{"formula": "cinnabar HgTe", "case": "(0001) biaxial strain, ε = +2%", "xc": "GGA-PBE", "effective mass of electrons [m_e]": 0.50, "experiment": "unstrained HgTe (zincblende): electron mass 0.03 m_e (density-of-states)"}
{"formula": "PbMgS2", "sg": "#160", "case": "P = 1.5 GPa", "xc": "GGA-PBEsol", "effective mass of electrons [m_e]": 0.52}
{"formula": "Bi3SbTe6", "sg": "R3m", "case": "-0.8% biaxial strain in the (0001) plane", "xc": "PBE+D3", "remark": "doubtful: the gap is so narrow that the bands may be inverted", "effective mass of electrons [m_e]": 0.08}
{"formula": "Si8CGe7", "sg": "#5", "xc": "GGA-PBEsol", "remark": "doubtful: the gap is so narrow that the bands may be inverted", "effective mass of electrons [m_e]": 0.27}
{"formula": "AgGaCl4", "sg": "#12", "xc": "DFT-LDA", "effective mass of electrons [m_e]": 0.43}
{"formula": "Cd2HgZnSe4", "sg": "#156", "xc": "r²SCAN+rVV10", "effective mass of electrons [m_e]": 0.06}
{"formula": "GaAl5As6", "sg": "Pmm2", "case": "+2% uniaxial strain along [010], other dimensions held", "xc": "GGA-PBEsol", "effective mass of electrons [m_e]": 0.28}
{"formula": "LaLuSi2O7", "sg": "C2", "xc": "GGA-PBEsol", "effective mass of electrons [m_e]": 0.51}
{"formula": "In2SeS", "sg": "P-3m1", "xc": "DFT-LDA", "effective mass of electrons [m_e]": 0.08}
{"formula": "BaSr2Sn3O9", "sg": "#123", "case": "(001) biaxial strain, ε = -1.5%", "xc": "GGA-PBE", "effective mass of electrons [m_e]": 0.19}
{"formula": "Mg4TeSeS2", "sg": "#8", "xc": "GGA-PBEsol", "effective mass of electrons [m_e]": 0.23}
{"formula": "PbSi5N8", "sg": "#166", "xc": "PBEsol+D3(BJ)", "effective mass of electrons [m_e]": 0.30}
{"formula": "MgInAlO4", "sg": "#74", "case": "(001) biaxial strain, ε = -1.5%", "xc": "GGA-PBEsol", "effective mass of electrons [m_e]": 0.30}
{"formula": "K2ZrO3", "sg": "#62", "case": "[001], [010] shear strain component = +2.25%", "xc": "r2SCAN meta-GGA", "effective mass of electrons [m_e]": 0.54}
{"formula": "rocksalt KBr", "sg": "#225", "case": "P = 2 GPa", "xc": "rSCAN", "effective mass of electrons [m_e]": 0.36, "experiment": "KBr (rock salt, Fm-3m) at ambient pressure: electron mass 0.71 m_e (polaron mass)"}
{"formula": "33R-SiC", "sg": "#160", "xc": "r2SCAN meta-GGA", "effective mass of electrons [m_e]": 0.47, "experiment": "SiC (α, P63mc): electron mass 0.6 m_e (averaged effective mass)"}
{"formula": "Ga2AlInO6", "sg": "R3", "xc": "GGA-PBEsol", "effective mass of electrons [m_e]": 0.25}
{"formula": "Al4PAsSb2", "sg": "#156", "xc": "GGA-PBEsol", "remark": "doubtful: the gap is so narrow that the bands may be inverted", "effective mass of electrons [m_e]": 0.21}
{"formula": "InSc2N3", "sg": "#63", "xc": "DFT-LDA", "effective mass of electrons [m_e]": 0.53}
{"formula": "BaSrMoWO8", "sg": "#82", "xc": "GGA-PBE", "effective mass of electrons [m_e]": 2.28}
{"formula": "Sn2LaTaO6", "sg": "#12", "xc": "GGA-PBE", "effective mass of electrons [m_e]": 0.41}
{"formula": "Hf2ZrTiO8", "sg": "#160", "xc": "GGA-PBEsol", "effective mass of electrons [m_e]": 2.32}
{"formula": "C5Si", "sg": "#156", "case": "(0001) biaxial strain, ε = +0.75%", "xc": "GGA-PBE", "effective mass of electrons [m_e]": 0.43}
{"formula": "CaCN2", "sg": "#166", "case": "-1.2% axial strain in the [11-20] direction", "xc": "GGA-PBE", "effective mass of electrons [m_e]": 0.62}
{"formula": "ordered MoSe0.75S1.25", "sg": "#8", "case": "(100) biaxial strain, ε = -1.2%", "xc": "GFN1-xTB (tight binding)", "remark": "doubtful: it relaxed to a cell whose proportions differ from the given one's by over 8%", "effective mass of electrons [m_e]": 0.94}
{"formula": "ordered In0.5Ga0.5Se", "sg": "#187", "case": "(0001) plane strained biaxially by +1.6%, remaining dimensions unchanged", "xc": "GLLB-SC", "effective mass of electrons [m_e]": 0.12}
{"formula": "NaMnBi", "sg": "#129", "case": "(110) biaxial strain, ε = +1.5%", "xc": "TASK", "effective mass of electrons [m_e]": 1.33}
{"formula": "TiSi2GeO8", "sg": "#2", "case": "constrained to the SnSi2GeO8 lattice", "xc": "LDA+U", "remark": "doubtful", "effective mass of electrons [m_e]": 1.55}
{"formula": "CuBiO2", "sg": "Immm", "case": "-1.5% biaxial strain in the (010) plane", "xc": "vdW-DF-C09", "effective mass of electrons [m_e]": 0.33}
{"formula": "KLiNb2O6", "sg": "#160", "case": "(0001) biaxial strain, ε = -1.6%", "xc": "SCAN", "effective mass of electrons [m_e]": 2.01}
{"formula": "Pb2HfTiO6", "sg": "Pmm2", "xc": "PBE+U", "effective mass of electrons [m_e]": 0.32}
{"formula": "MgZnSSe", "sg": "#156", "xc": "TASK", "effective mass of electrons [m_e]": 0.26}